Calculated properties

## WCaSbO6 in C2/c
r2SCAN+U results
second-order elastic constant C46: 11.3 GPa

## YSr2F8 in P-1
r²SCAN results
second-order elastic constant C44: 37.2 GPa
second-order elastic constant C55: 48.4 GPa
second-order elastic constant C66: 36.4 GPa
second-order elastic constant C14: 6.3 GPa
second-order elastic constant C15: 2.1 GPa
second-order elastic constant C16: -10.8 GPa